r2SCAN predicts that AuBe2N in P3m1 has a total magnetic moment per atom of 0.00 μ_B/atom.
r2SCAN+rVV10 gives Po2S3 in Pnma a total magnetic moment per atom of 0.00 μ_B/atom.
r2SCAN gives Ca2BeSi3 in P6/mmm a total magnetic moment per atom of 0.00 μ_B/atom.
r2SCAN predicts that Ni8Os6Be15 in Fm-3m has a total magnetic moment per atom of 0.00 μ_B/atom.
r2SCAN predicts that Li2CeSe2S in Cmmm has a total magnetic moment per atom of 0.00 μ_B/atom.
r2SCAN gives RbZn4GaAs4 in I-4m2 a total magnetic moment per atom of 0.00 μ_B/atom.
r2SCAN gives BaRh2AsP in I4mm a total magnetic moment per atom of 0.00 μ_B/atom.
r2SCAN gives Ni5Sb in C2/m (remark: the magnetic order is undecided) a total magnetic moment per atom of 0.00 μ_B/atom.
PBE gives TbB2H2 in P-3m1 (remark: 4f moments left out) a total magnetic moment per atom of 0.00 μ_B/atom.
r2SCAN predicts that Li7N2F in Cmmm has a total magnetic moment per atom of 0.00 μ_B/atom.
r2SCAN+rVV10 predicts that Gd2GaAlO6 in R-3 has a total magnetic moment per atom of 0.00 μ_B/atom.
r2SCAN gives K2Mn4S5 in C2/m a total magnetic moment per atom of 1.82 μ_B/atom.